α-gallium(III) oxide, manganese incorporated on the gallium sublattice, charge +1, 3 unpaired electrons / r²SCAN / Mn–O distance to the 3 nearest O neighbors: 1.89 angstrom / longitudinal force constant Φ_L(Mn–O) for the 3 O atoms nearest to Mn: 7.5 eV/Å² / interatomic distance r between Mn and its 4th–6th closest O atoms: 1.96 angstrom / radial spring constant between manganese and the 4th to 6th closest oxygen atoms: 4.7 eV/Å²